[DFT-r2SCAN] Sc4HfN5 [Immm], (010) facet, 8.9 Å film: E_surf = 1.5 J m⁻²
[mBEEF] BaAg2 [P6/mmm], (11-20) facet, 7.2 Å film (remark: doubtful: it includes the strain energy of another functional's geometry): E_surf = 0.6 J m⁻²